{"formula": "HfTa₃Si₂(110) surface", "sg": "Fmm2", "case": "6.6 Å thick layer", "xc": "HISS+SOC", "electronic density of states near the Fermi level (within about 0.2 eV) [states/eV per atom]": 0.549}
{"formula": "K₂Te₃", "sg": "Pnma", "xc": "LC-ωPBE", "calculated widest band gap in the vicinity of the Fermi level [eV]": 6.073, "calculated E_LUMO − E_HOMO [eV]": 6.073}